Simulation summary

Task: estimate the r2SCAN result for the (0001) facet of Y5Sn3 (#193).
Answer: electron work function 2.64 eV

Task: estimate the r2SCAN result for the (1 0 -1) facet of Sc6GeS5 (#12).
Answer: electron work function 2.99 eV

Q: What does PBEsol give for the (0 1 0) facet of Sr2CuGeSi2 (#69)?
A: The electron work function is 2.11 eV.

Task: estimate the r2SCAN result for the (0 0 1) facet of Pt2Al (#62).
Answer: electron work function 4.84 eV

Q: What does r2SCAN give for the (001) surface of Zr4Cu3 (I4/mmm)?
A: The electron work function is 4.40 eV.

Q: What does vdW-DF-cx give for the (2 0 -1) facet of Ta2Te3 (#12)?
A: The electron work function is 4.73 eV.

Q: What does r2SCAN give for the (0 1 0) facet of Ni8ZnSi2 (#12) (spin-restricted)?
A: The electron work function is 4.86 eV.

Task: estimate the r2SCAN result for the (100) surface of Nb5Ge (Cmmm).
Answer: electron work function 4.45 eV